Calculated properties

Rb<sub>2</sub>CuAgZn<sub>2</sub>Se<sub>4</sub> (No. 12) / DFT-HSE06 (remark: doubtful: the cell and its end members may not have kept one structure) / energy of mixing ΔE<sub>mix</sub> (reference states: RbAgZnSe<sub>2</sub> and RbCuZnSe<sub>2</sub>, both in space group Cmme): -0.316 meV per atom